Simulation summary

crystal; case; functional; remark; result
a-ZrSiO4; one H2O molecule, at one cell's bottleneck, in a ring of 4 Zr, 2 Si and 6 O atoms, centred 2.03 Å from the nearest atom of the undisturbed glass, closest contact H to O 1.63 Å; PBE0-D3(BJ) on r2SCAN+rVV10 geometries; "not checked against measurements; a learned potential made the glass; for the intact gas, which may also react with the glass; a lower path may be missing"; "barrier to permeation (highest point of the easiest path through the glass, relative to the free gas) 0.97 eV; barrier to diffusion (highest point of the easiest path through the glass, relative to the lowest site) 2.24 eV"
amorphous MgSiO3; one He atom, at one cell's bottleneck, in a ring of 2 Mg, 3 Si and 5 O atoms, centred 1.82 Å from the nearest atom of the undisturbed glass, closest contact He to Mg 1.88 Å; r2SCAN+rVV10; "not checked against measurements; a learned potential made the glass"; "barrier to permeation (highest point of the easiest path through the glass, relative to the free gas) 0.76 eV; barrier to diffusion (highest point of the easiest path through the glass, relative to the lowest site) 0.79 eV; zero-point correction to the barrier to permeation 0.07 eV"
a-TiSi2O6; one CO2 molecule, at one cell's bottleneck, in a ring of 7 Si and 7 O atoms, centred 1.74 Å from the nearest atom of the undisturbed glass, closest contact C to O 2.56 Å; PBE0-D3(BJ) on r2SCAN+rVV10 geometries; "not checked against measurements; a learned potential made the glass; for the intact gas, which may also react with the glass"; "barrier to permeation (highest point of the easiest path through the glass, relative to the free gas) 1.03 eV; barrier to diffusion (highest point of the easiest path through the glass, relative to the lowest site) 1.56 eV"
a-Zr2Al2O7; one N2 molecule, at one cell's bottleneck, in a ring of 3 Al, 2 Zr and 5 O atoms, centred 1.27 Å from the nearest atom of the undisturbed glass, closest contact N to O 2.07 Å; r2SCAN on r2SCAN+rVV10 geometries; "not checked against measurements; a learned potential made the glass; bonds of the glass change; for the intact gas, which may also react with the glass; the gas is partly an ion, which semilocal DFT favours; one of the path's saddles is unconfirmed, so the barrier may be too low; a lower path may be missing"; "barrier to permeation (highest point of the easiest path through the glass, relative to the free gas) 5.34 eV; barrier to diffusion (highest point of the easiest path through the glass, relative to the lowest site) 2.38 eV"
a-GeO2; one NH3 molecule, at one cell's bottleneck, in a ring of 11 Ge and 11 O atoms, centred 2.21 Å from the nearest atom of the undisturbed glass, closest contact H to O 1.84 Å; r2SCAN on r2SCAN+rVV10 geometries; "not checked against measurements; a learned potential made the glass; a lower path may be missing"; "barrier to permeation (highest point of the easiest path through the glass, relative to the free gas) 0.44 eV; barrier to diffusion (highest point of the easiest path through the glass, relative to the lowest site) 1.41 eV"
a-GeSe; one N2 molecule; PBE0-D3(BJ) on r2SCAN+rVV10 geometries; "not checked against measurements; a learned potential made the glass; in some cells a lower path may be missing, or the top is approximate, as no saddle converged, or the barrier is only a lower bound for its path"; "barrier to permeation (highest point of the easiest path through the glass, relative to the free gas, median over 5 cells) 1.42 eV; barrier to diffusion (highest point of the easiest path through the glass, relative to the lowest site, median over 5 cells) 1.61 eV"
a-Sc2O3; one Ne atom, at one cell's bottleneck, in a ring of 5 Sc and 5 O atoms, centred 1.52 Å from the nearest atom of the undisturbed glass, closest contact Ne to Sc 2.18 Å; rev-vdW-DF2 on r2SCAN+rVV10 geometries; "not checked against measurements; a learned potential made the glass; bonds of the glass change; one of the path's saddles is unconfirmed, so the barrier may be too low; a lower path may be missing"; "barrier to permeation (highest point of the easiest path through the glass, relative to the free gas) 2.74 eV; barrier to diffusion (highest point of the easiest path through the glass, relative to the lowest site) 2.30 eV"
amorphous SiO2 of ordinary density, built by bond switching; one HF molecule, at one cell's bottleneck, in a ring of 7 Si and 7 O atoms, centred 2.41 Å from the nearest atom of the undisturbed glass, closest contact H to O 1.66 Å; r2SCAN on r2SCAN+rVV10 geometries; "not checked against measurements; the glass is a bond-switching model"; "barrier to permeation (highest point of the easiest path through the glass, relative to the free gas) -0.06 eV; barrier to diffusion (highest point of the easiest path through the glass, relative to the lowest site) 0.33 eV"